When the etch step (*Ge)(*GeH)GeF2 + HF(g) + HF(g) → (*GeH)GeF3 + *GeH + HF(g) (HF breaking the Ge-Ge back bond, with a second HF as the proton's relay; once the site has reacted with 1 HF) on Ge(110), with one H on each top Ge atom (1.36 nm² cell) is calculated with r2SCAN+rVV10, the new Ge-F bond length in the product is 1.74 angstrom and the new Ge-H bond length in the product is 1.54 angstrom.
When a W vacancy near the interface of amorphous HfO2 on monolayer WS2 (3.1 Å into the monolayer WS2 from interface 2, at a site bonded to 6 S) is calculated with TASK (remark: one site in one model; the carrier is trapped on other atoms nearby; not converged with the cell's size; the same calculation in HSE06 missed its lab check), the U_eff (q = +1) is -0.55 eV, the U_eff (q = 0) is 0.58 eV and the U_eff (q = -3) is 0.62 eV.
We ran r2SCAN molecular dynamics on the recoil ejection of AlF from the surface of rearranged form of amorphous Al2O3 with F, then modified (O replaced by 2 F: 1.8 per nm²) (kick along the outward normal to the group AlF as a whole, which has 1 Al-O and 3 Al-F bonds to the surface and whose Al lies 1.46 Å below the highest atom, 1.11 nm² cell at 0 K, one trajectory after a recoil of 13.15 eV) (remark: a learned potential made the glass) and found that its net potential-energy increase ΔEp after 7.32 fs is 1.69 eV, its net potential-energy increase ΔEp after 15.04 fs is 4.29 eV, its net potential-energy increase ΔEp after 23.94 fs is 6.61 eV, its net potential-energy increase ΔEp after 38.11 fs is 8.35 eV, its net potential-energy increase ΔEp after 55.69 fs is 9.27 eV and its net potential-energy increase ΔEp after 76.81 fs is 9.67 eV.
When the vacancy–F complex (VO–FO) in α-stannous oxide (in the q = +1 charge state) is calculated with r2SCAN (remark: such values missed their lab check), the O 1s ΔBE (initial state, defective minus perfect crystal, 2-atom average at 2.9 Å from the defect center) is 0.23 eV, the O 1s ΔBE (initial state, defective minus perfect crystal, 2-atom average at 3.1 Å from the defect center) is 0.41 eV, the initial-state ΔBE(O 1s) vs. defect-free crystal (single atom at r = 4.0 Å from defect center) is 0.20 eV, the initial-state ΔBE(O 1s) vs. defect-free crystal (single atom at r = 4.1 Å from defect center) is 0.28 eV, the O 1s ΔBE (initial state, defective minus perfect crystal, 2-atom average at 4.8 Å from the defect center) is 0.28 eV and the initial-state ΔBE(O 1s) vs. defect-free crystal (single atom at r = 4.9 Å from defect center) is 0.16 eV.
We ran r2SCAN on a Zn atom (bonded to 4 O; 2.90 Å from the defect) (the higher in coupling of 2 such) at interstitial H (charge -1; as H on metal; nearest metals Zn at 1.7 Å, Zn at 1.8 Å, Zn at 2.9 Å, Zn at 2.9 Å and In at 3.1 Å) in amorphous In-Ga-Zn oxide (In:Ga:Zn = 5:1:6) (remark: such values missed their lab check; a learned potential made the glass; usually not the lowest form at this charge) and found that its ⁶⁷Zn quadrupolar coupling constant C_Q is 20.7 MHz and its quadrupolar asymmetry parameter ηQ is 0.57.
We ran ωB97M-V//r2SCAN+rVV10 on the reaction Al* + 3 F* + N2H4(g) → AlF3(N2H4)(g) at the added Al atom (originally bonded to 5 F) on α-AlF3(01-12) with one added AlF3 unit (1.92 nm² cell) (remark: not checked against measurements) and found that its overall reaction energy per atom removed is 1.51 eV.
When a Ga atom (bonded to 1 O at 1.98 Å and 3 As at 2.46 to 2.48 Å; 2.5 Å from the defect's centre; 1.0 Å into the GaAs from the interface) at an As dangling bond (backed by three Ga) (charge 0; spin moment 1 μB; 1.1 Å into the GaAs from the interface) in a stack of HfO2/GaAs(110) is calculated with HSE06 (remark: one small model of the interface), the ground-state intrinsic atomic orbital (IAO) charge on the gallium atom is 0.29 e.
We ran HSE06 on P on Si's site next to Zr on Si's site in α-quartz SiO2 (P3221) (charge 0, spin 1/2, about C1 symmetry, nucleus: P with 4 O at 1.58 to 1.73 Å, part of the defect and with the most spin) (remark: this charge is never the stable one; the isotropic part lacks core polarization) and found that its ³¹P principal hyperfine coupling constant (smallest in magnitude) is 3171 MHz, its ³¹P principal hyperfine coupling constant (intermediate in magnitude) is 3206 MHz and its largest-magnitude eigenvalue of A(³¹P) is 3638 MHz.
We ran PBEsol at r2SCAN's lattice on a P substitutional on Al (PAl) in wurtzite aluminium nitride (charge +2, C3v symmetry, atom: the defect's P, with 4 N as neighbours) and found that its Einstein frequency along the stiffest axis (all other atoms fixed) is 585 1/cm.
We ran HSE06 on Sr on Hf's site next to interstitial H in HfZrO4 (Pc) (an ordered alloy, in its lowest form at each charge) (remark: not checked against measurements) and found that its ε(3-/1-) − Ev is 4.07 eV, its rate of change with pressure of ET − EV for the (-1/-3) level is 7 meV/GPa and its pressure coefficient of EC − ε(-1/-3) is 4 meV/GPa.
When the gas-phase dissociative electron attachment e⁻ + RhCp(vtms)(CO) → Rh(vtms)(CO)⁻ + Cp (vtms: vinyltrimethylsilane) is calculated with PBE0-D3(BJ)//ωB97X-D3(BJ) (remark: not checked against measurements), the thermochemical threshold at 0 K is 1.69 eV.
When nitrogen interstitial at the 60-degree dislocation with a 1/2⟨110⟩ Burgers vector in gold (Au) (Fm-3m, cubic) (1/2⟨110⟩(111) slip system, dislocation line along ⟨110⟩, one defect every 8.7 Å along the dislocation) is calculated with r2SCAN on PBEsol geometries (remark: this method missed its lab check in other metals), the segregation energy to the dislocation, sign chosen so that positive means attraction is 0.39 eV.
When gaseous InMe3(SMe2) (name: (dimethyl sulfide)trimethylindium) is calculated with G0W0@ωB97X-D3(BJ)//ωB97X-D3(BJ), the BE of occupied level 1 (levels counted from the highest, degeneracies grouped) is 8.7 eV.
When the reaction Si2H6* → 2 SiH3* on Si-terminated PtSi(011) (axes b < a < c) precovered with 15.8 Si per nm² (1.58 nm² cell) is calculated with harmonic transition-state theory on RPBE//rev-vdW-DF2 (remark: the search may have missed a lower arrangement of the layer; the reactant is unbound in this method, so this means little), the log10 of the forward rate constant in s⁻¹ at 200 °C is 0.2, the log10 of the forward rate constant in s⁻¹ at 300 °C is 2.3 and the log10 of the forward rate constant in s⁻¹ at 400 °C is 3.7.
We ran r2SCAN+rVV10//rev-vdW-DF2 on the dissociation of adsorbed CHCF into adsorbed CCF and H on Ir(100) (remark: not checked against measurements) and found that its ΔrE for separately adsorbed species is 0.39 eV.
When the Te–As complex (TeSi–AsSi) in diamond cubic elemental silicon (overall spin moment 1 μB when the defect charge is +2, 0 μB when it is +1) is calculated with HSE06 (remark: it has rearranged away from the named sites; the pair isn't bound at some charges), the ε(1+/2+) − Ev is 0.07 eV and the Ec − ε(1+/2+) is 1.07 eV.
When the gas-phase insertion reaction of SiCl2 with VCl4 giving V(SiCl3)Cl3 is calculated with PW6B95-D3(BJ)//ωB97X-D3(BJ) (remark: the same calculation in ωB97M-V missed its lab check on transition metals' reaction enthalpies), the ΔH of reaction at 298 K is -127.0 kJ/mol.
We ran r2SCAN ΔSCF on r2SCAN+rVV10 geometries on an O atom (in C4FeO4; bonded to C, and to Hf of the surface; one of 2 alike) of the adsorbed product of the step Fe(CO)5 → Fe(CO)4* + CO on OH-terminated m-HfO2(-111) (terminal OH: 2.3 nm⁻², bridging OH: 2.3 nm⁻²) (at a coverage of 0.76/nm²) (remark: its lab check passed, but had no case like this; the product may have lower forms) and found that its initial-state contribution to the O 1s core-level shift relative to the substrate peak is 2.75 eV.
We ran PW6B95-D3(BJ)//ωB97X-D3(BJ) on the gas-phase proton-transfer reaction Ti(CH3O)3I + CH3OH → Ti(CH3O)4 + HI (remark: the same calculation in ωB97M-V missed its lab check on transition metals' reaction enthalpies) and found that its ΔH of reaction at 298 K is 27.9 kJ/mol.
We ran optB88-vdW//rev-vdW-DF2 on AlH3(N(CH3)3) on Al/Ir-terminated IrAl(110) with 2.9 CH2CHCH2 nm⁻² preadsorbed (surface cell area 1.02 nm²) (remark: the same calculation in rev-vdW-DF2 missed its lab check on clean surfaces; a bond is so stretched that an adsorbate may be little more than its pieces) and found that its ΔE_ads (negative for stable adsorption) is -2.79 eV.
When Ti on Zr's site next to interstitial O in monoclinic ZrO2 (P21/c) (charge -1, spin 1/2, about C1 symmetry, nucleus: Ti with 7 O at 1.84 to 2.61 Å, part of the defect, 3.64 Å from the atom with the most spin) is calculated with r2SCAN on HSE06 geometries (remark: not checked against measurements; this charge is never the stable one; the sign means little, as η is near 1), the CQ(⁴⁷Ti) is -25.5 MHz.
When a Zn atom (bonded to 4 O; 2.56 Å from the defect) at interstitial H (charge -1; as a hydroxyl; nearest metals Zn at 2.5 Å, Zn at 2.6 Å, Zn at 2.6 Å, Zn at 2.6 Å and In at 2.7 Å) in a-InGaZnO (In:Ga:Zn = 1:1:2) is calculated with r2SCAN (remark: not checked against measurements; a learned potential made the glass; it may ionize in a larger cell; metals trap two of the electrons, and in HSE06 such forms are almost never as stable as charge +1; includes a lasting rearrangement of the glass; without the cell's charged background, about 0.2 eV higher per unit of positive charge; with the core hole its sign may differ), the initial-state ΔBE(Zn 1s) vs. the Zn mean in the defect-free film is 0.16 eV and the initial-state Zn 1s core-level binding energy shift relative to the same atom in the defect-free structure is 0.16 eV.
We ran r2SCAN+rVV10//rev-vdW-DF2 on the reaction MoH2Cp2* → MoH2(Cp)* + (Cp)* on Mo(110) precovered with 10.3 CO per nm² (surface cell area 1.75 nm²) (remark: the same calculation in rev-vdW-DF2 missed its lab check on clean surfaces' barriers; the saddle has no imaginary mode on a rigid slab) and found that its transition-state destabilization relative to the clean surface, both energies referenced to the gas (positive = less stable) is 2.42 eV.
When a perovskite SrZrO3 supercell of 8 formula units with 1 Zr replaced by Zn and another 2 by Nb (lowest-energy arrangement found, stress-free relaxation, SG P-1, pseudocubic axes chosen so a ≤ b ≤ c, single domain at 0 K with strain fixed) is calculated with PBEsol (remark: not checked against measurements), the εr along b between E = −1 and +1 MV/cm is 51.0, the induced polarisation along the b axis at 1 MV/cm is 4.43 μC/cm² and the stored energy density U under an electric field of 1 MV/cm along b is 2.20 J/cm³.
We ran HSE06 on a W substitutional on Ga (WGa) in indium gallium zinc oxide (InGaZnO4) (P2/m, monoclinic) (Ga and Zn ordered in rows, charge +1, spin 1, about Cs symmetry, nucleus: In with 6 O at 2.14 to 2.23 Å, 3.69 Å from the atom with the most spin, mean of 2 alike) and found that its e²Qq/h of ¹¹⁵In is 153 MHz, its electric field gradient asymmetry parameter is 0.81, its integrated spin magnetization in the atom's Voronoi volume is 0.007 electrons, its local s-channel spin population (PAW-sphere projection) is 0.005 electrons, its l = 1 component of the spin population in the atom's PAW sphere is 0.003 electrons and its Nd↑ − Nd↓ in the atom's PAW sphere is 0.001 electrons.
When Pt in an interstitial position (Pt_{i}) in wurtzite beryllia (at the global minimum of its migration energy profile) is calculated with HSE06 (remark: a rival form or path lies close; not checked against measurements), the minimum principal component of the elastic dipole tensor for q = 0 (positive = expansive) is 30.3 eV, the intermediate principal elastic dipole component, charge 0 (sign convention: positive = expansive) is 31.5 eV and the P1 in the 0 charge state (elastic dipole principal values ordered P1 ≥ P2 ≥ P3, positive for dilatation of the crystal) is 47.0 eV.
We ran HSE06 (relaxed in HSE06) on interstitial O in amorphous In-Ga-Zn oxide (In:Ga:Zn = 3:2:1) (at a site where it rests at charge 0 as a peroxide ion, with O bonded to In at 2.28 Å, In at 2.43 Å, In at 2.49 Å, and O bonded to In at 2.14 Å, In at 2.20 Å, In at 2.43 Å) (remark: a learned potential made the glass; not checked against measurements, and a related check on crystals missed; one site in one model; a lower form of another sort isn't counted) and found that its effective U of the defect is -0.66 eV.
We ran r2SCAN with semicore states on an O atom (bonded to 4 Zn at 1.92 to 2.07 Å) in a-Ga-Zn-O (cation ratio Ga:Zn = 1:5) (no defects, quench #6) (remark: such values missed their lab check; a learned potential made the glass) and found that its ¹⁷O quadrupole coupling C_Q (eQV_zz/h) is 2.79 MHz.
When aqueous [NbO(C10H13N2O8)(H2O)] (pentagonal bipyramidal, singlet, ligand bound by 2 amine N and 3 carboxyl O, protonated at carboxyl O; ligand, in any protonation state: ethylenediaminetetraacetate) is calculated with B3LYP-D4/C-PCM with 12 explicit outer waters, the average bond distance between Nb and the carboxyl O of the ligand is 2.096 angstrom, the avg. d(Nb–N_amine) is 2.398 angstrom, the average Nb–O(oxo) bond length is 1.754 angstrom, the average niobium–water bond length is 2.087 angstrom, the number of H-bonds donated to outer-shell waters is 2 and the total number of HBs accepted from the outer solvating waters is 6.
We ran ωB97M-V//ωB97X-D3(BJ) on the gas-phase reaction between HfI4 and SiCl3 yielding HfI3 and SiCl3I by abstraction (remark: this method missed its lab check on activation energies; the saddle lies below the separated products; part of the path wasn't followed, so the barrier may be higher; strong spin-orbit coupling is left out) and found that its transition-state enthalpy at 298 K (relative to the separated reactants, doublet path) is 22.4 kJ/mol.
When the aqueous cleavage of the Zn-Te bond of Zn(OH)(H2O)2-TeH (a cluster model of ZnTe) by water (3 further explicit waters, in pure water, hydrolysis) is calculated with ωB97M-V/SMD//B3LYP-D4 (remark: this method missed its lab check; the vibrations don't confirm a saddle; includes the metal's uptake of water; the metal may hold too few waters), the electronic barrier to Zn–Te bond scission measured from the separated reactants is -21.1 kJ/mol.
When gaseous Cu(acac)(OH2) (name: (acetylacetonato)(aqua)copper) is calculated with G0W0@ωB97X-D3(BJ)//ωB97X-D3(BJ) (remark: not checked against measurements), the BE of occupied level 19 (levels counted from the highest, degeneracies grouped) is 20.0 eV, the BE of occupied level 20 (levels counted from the highest, degeneracies grouped) is 22.1 eV, the BE of occupied level 21 (levels counted from the highest, degeneracies grouped) is 23.5 eV, the BE of occupied level 22 (levels counted from the highest, degeneracies grouped) is 24.2 eV, the BE of occupied level 23 (levels counted from the highest, degeneracies grouped) is 30.9 eV and the BE of occupied level 24 (levels counted from the highest, degeneracies grouped) is 33.6 eV.